According to HSE06, MgCd2ZnS2O2 [Pm] has a mean separation ⟨d⟩ between oxygen and its 4 closest neighbors of 2.102 Å and a mean separation ⟨d⟩ between sulfur and its 4 closest neighbors of 2.476 Å. At the r2SCAN level, ZnHfS₂O [Cc] shows a mean separation ⟨d⟩ between oxygen and its 4 closest neighbors of 2.311 Å and a mean separation ⟨d⟩ between sulfur and its 4 closest neighbors of 2.580 Å. At the HSE06 level, La₂Pb₂S₃OCl₂ [Pm] shows a mean separation ⟨d⟩ between oxygen and its 4 closest neighbors of 2.551 Å and a mean separation ⟨d⟩ between sulfur and its 4 closest neighbors of 2.826 Å. According to HSE06, Mg₆S₃OSe₂ [P1] has a mean separation ⟨d⟩ between oxygen and its 4 closest neighbors of 2.052 Å. According to r2SCAN, Mg₂ZrS₂O₂ [Cm] has a mean separation ⟨d⟩ between oxygen and its 4 closest neighbors of 2.210 Å and a mean separation ⟨d⟩ between sulfur and its 4 closest neighbors of 2.493 Å.